Computed values

Formula	Space group	measured	Theory	Result
lithium digermanate	No. 37	-	DFT-r2SCAN	hole mass in the heaviest direction 18.22 mₑ; holes' distance to the next band at their edge 0.15 eV; electrons' least distance to the next band, among the states near their edge 2.06 eV; holes' least distance to the next band, among the states near their edge 0.05 eV; distance from the electrons' edge to the other spin's 0.00 eV; distance from the holes' edge to the other spin's 0.00 eV
cubic K2Sn2O3	-	-	r2SCAN+rVV10	hole mass in the heaviest direction 0.25 mₑ; holes' distance to the next band at their edge 2.31 eV; electrons' least distance to the next band, among the states near their edge 0.00 eV; holes' least distance to the next band, among the states near their edge 2.16 eV; mean mass of the heavier carrier 0.91 mₑ
CsMnBi	No. 129	-	r2SCAN+rVV10	hole mass in the heaviest direction 38.51 mₑ; holes' distance to the next band at their edge 0.00 eV; electrons' least distance to the next band, among the states near their edge 0.00 eV; holes' least distance to the next band, among the states near their edge 0.00 eV
MgGa2Ge2O8	No. 14	-	DFT-r2SCAN	hole mass in the heaviest direction 7.09 mₑ; holes' distance to the next band at their edge 0.21 eV; electrons' least distance to the next band, among the states near their edge 2.48 eV; holes' least distance to the next band, among the states near their edge 0.00 eV; distance from the electrons' edge to the other spin's 0.00 eV; distance from the holes' edge to the other spin's 0.00 eV
Ag2ZrTeO6	No. 148	-	DFT-r2SCAN	hole mass in the heaviest direction 6.02 mₑ; holes' distance to the next band at their edge 0.22 eV; electrons' least distance to the next band, among the states near their edge 1.96 eV; holes' least distance to the next band, among the states near their edge 0.06 eV; distance from the electrons' edge to the other spin's 0.00 eV; distance from the holes' edge to the other spin's 0.00 eV
TeS	No. 154	-	DFT-r2SCAN	hole mass in the heaviest direction 0.99 mₑ; holes' distance to the next band at their edge 0.87 eV; electrons' least distance to the next band, among the states near their edge 0.46 eV; holes' least distance to the next band, among the states near their edge 0.46 eV; complexity factor of the holes 4.8
arsenic telluride	No. 14	hole mass = 0.5 m_e (monoclinic, density-of-states)	DFT-r2SCAN	hole mass in the heaviest direction 4.87 mₑ; holes' distance to the next band at their edge 0.26 eV; electrons' least distance to the next band, among the states near their edge 0.00 eV; holes' least distance to the next band, among the states near their edge 0.09 eV; distance from the electrons' edge to the other spin's 0.00 eV; distance from the holes' edge to the other spin's 0.00 eV
TeSe2	No. 5	-	DFT-r2SCAN	hole mass in the heaviest direction 0.69 mₑ; least vertical distance from the holes' band to the next, near its edge 1.57 eV; electrons' least distance to the next band, among the states near their edge 1.46 eV
lutetium stannate	No. 227	-	DFT-r2SCAN	hole mass in the heaviest direction 1.91 mₑ; holes' distance to the next band at their edge 0.00 eV; electrons' least distance to the next band, among the states near their edge 1.97 eV; holes' least distance to the next band, among the states near their edge 0.00 eV; distance from the electrons' edge to the other spin's 0.00 eV; distance from the holes' edge to the other spin's 0.00 eV
zirconia	No. 137	-	DFT-r2SCAN	hole mass in the heaviest direction 3.86 mₑ; holes' distance to the next band at their edge 0.18 eV; electrons' least distance to the next band, among the states near their edge 0.45 eV; holes' least distance to the next band, among the states near their edge 0.00 eV
ordered W0.5Mo0.5Se2	No. 51	-	DFT-r2SCAN	hole mass in the heaviest direction 1.03 mₑ; holes' distance to the next band at their edge 0.82 eV; electrons' least distance to the next band, among the states near their edge 0.02 eV; holes' least distance to the next band, among the states near their edge 0.31 eV; mean mass of the heavier carrier 1.02 mₑ
Ca2TiO4	No. 55	-	a calculation of effective masses (r2SCAN on HSE06's structure, without spin-orbit coupling)	hole mass in the heaviest direction 4.01 mₑ; holes' distance to the next band at their edge 0.31 eV; electrons' least distance to the next band, among the states near their edge 0.00 eV; holes' least distance to the next band, among the states near their edge 0.19 eV